Zr2MnCo4SnSb2 (space group P3m1, no. 156) by r²SCAN (remark: the magnetic order is undecided) => largest atomic moment 3.65 μB, magnetisation 0.35 T, size of the spin polarisation at Fermi level 100 %, lead of parallel spins over the best other order 0.0 meV per magnetic atom
Y2TaIr2PtSb3(100) slab (space group I-4m2, no. 119) by r²SCAN => surface energy 1.48 J/m2
zinc-blende BAs(110) slab by r²SCAN+rVV10 => ionization energy 5.30 eV
K9NaNi5O10 (space group I4, no. 79) by r²SCAN+U => energy of formation -1.28 eV/atom
Be3In2Te4 (space group I-4m2), no spin by r²SCAN => density 5.46 g/cm³, cohesive energy 3.16 eV/atom, states at Fermi level 0.081 per eV per atom
ZnAl5Si (space group R3m, no. 160) by r²SCAN, from the Fermi surface => mean plasma frequency 9.74 eV
InAlTe2IBr (space group P3m1) by r²SCAN+rVV10 => density 4.66 g/cm³, energy above competing phases 28 meV/atom, cohesive energy 3.06 eV/atom
K12MoO6 (space group R-3, no. 148) by r²SCAN => width of the clear window above the lowest plasmon 1.38 eV, width of the hyperbolic range of photon energy 0.00 eV, chroma C* 72, lightness L* 58, redness a* 12, yellowness b* 71